| Formula | System | Method | Remark | C 1s BE shift with respect to C attached to 3 H and one N in the free CpHf(NMe2)3 molecule [eV] |
|---|---|---|---|---|
| amorphous SiO₂ with 4.1 Si-CH₃ groups/nm² | C atom (in a molecule with no bond to the surface; bonded to 3 H and N; one of 6 alike) of intact adsorbed HfCp(NMe2)3, surface concentration Γ = 0.69 nm⁻² | HSE06 ΔSCF on r²SCAN+rVV10 geometries | not checked against measurements; one small patch, and a learned potential made the glass | -0.85 |